DFT results

When the gas-phase ligand exchange TaHCl4 + SiH4 → TaH2Cl3 + SiH3Cl is calculated with ωB97X-D3(BJ), the distance between the newly bonded Ta and H atoms in the first product is 1.74 Å, the MBO of the newly formed Ta–H bond in product 1 is 0.98, the Hirshfeld stockholder charge on the first product's tantalum atom is 0.57 e, the length of the new silicon–chlorine bond in the second reaction product is 2.05 Å, the Mayer bond order (MBO) of the newly formed Si–Cl bond in the second product is 1.13 and the Hirshfeld charge at the Si center of the second product is 0.34 e.